Stillinger-Weber (force field) gives ZnCd3STe3 (space group R3m) (-1.5% biaxial strain in the (11-20) plane) a strain energy of 3.821 meV atom⁻¹ and a direction-averaged in-plane stress σip (positive for tension) of -1.385 GPa. DFT-r2SCAN predicts that LiNbO3-type zinc tin trioxide (+2.25% uniaxial strain along [0001]) has a strain energy of 3.639 meV atom⁻¹ and an axial stress under uniaxial loading (tensile positive) of 4.645 GPa. r²SCAN+D4 gives orthorhombic lanthanum gallium oxide (+1.5% shear strain between [001] and [010]) a strain energy of 0.876 meV atom⁻¹ and a shear stress τ of 1.596 GPa. DFT-r2SCAN gives hexagonal zinc monoselenide (+0.5% uniaxial strain along [11-20]) a strain energy of 0.141 meV atom⁻¹ and an axial stress under uniaxial loading (tensile positive) of 0.397 GPa. rev-vdW-DF2 predicts that AuAgPt2 (space group P2/m) (+2% biaxial strain in the (001) plane) (remark: doubtful) has a strain energy of 11.97 meV atom⁻¹. DFT (LDA) gives WSSe (space group R3m) (+1.5% biaxial strain in the (0001) plane, other dimensions held) a strain energy of 6.863 meV atom⁻¹ and a direction-averaged in-plane stress σip (positive for tension) of 4.079 GPa. r²SCAN+D3(BJ)+SOC gives CdI2-type hafnium(IV) selenide (-3.6% biaxial strain in the (0001) plane, other dimensions held) a strain energy of 33.23 meV atom⁻¹ and a direction-averaged in-plane stress σip (positive for tension) of -6.331 GPa. DFT-PBEsol predicts that rutile SnO2 (space group P42/mnm) (+1% biaxial strain in the (100) plane) has a strain energy of 1.830 meV atom⁻¹ and a direction-averaged in-plane stress σip (positive for tension) of 2.540 GPa. PET-OMAD-S (machine-learned potential) gives In2BP3 (space group I-4m2) (-2.4% biaxial strain in the (001) plane) a strain energy of 9.625 meV atom⁻¹ and a direction-averaged in-plane stress σip (positive for tension) of -3.292 GPa. DFT-r2SCAN gives Cu3Au-type InPt3 (+3.6% uniaxial strain along [001]) (remark: doubtful) a strain energy of 10.51 meV atom⁻¹. AM05 predicts that sphalerite-type cadmium(II) selenide (-1% biaxial strain in the (110) plane) has a strain energy of 1.321 meV atom⁻¹ and a direction-averaged in-plane stress σip (positive for tension) of -0.731 GPa. EDIP (force field) gives 2H-SiC (space group P63mc) (+1.6% uniaxial strain along [1-100]) a strain energy of 3.118 meV atom⁻¹ and an axial stress under uniaxial loading (tensile positive) of 6.016 GPa.